First-principles data

DFT-HSE06 predicts that Ca 2p3/2 in cubic CaF$_2$ has a core-level binding energy referenced to the VBM of 341.75 eV.

DFT-HSE06 predicts that the Zn 2p3/2 core level of orthorhombic ZnGeN2 (Pna21) has a core-level binding energy referenced to the VBM of 1016.88 eV.